r²SCAN run on Al3GaP4 (P-43m), substitutional bromine on the phosphorus site, ordered alloy (remark: this charge state isn't settled) finished: Q_Bader(Br), q = +2 = -0.83 e, Q_Bader(Br), q = 0 = -0.89 e
r²SCAN+rVV10 run on Al2SbAs (P-4m2), substitutional bromine on the arsenic site, ordered alloy finished: Q_Bader(Br), q = +2 = -0.86 e, Q_Bader(Br), q = +1 = -0.92 e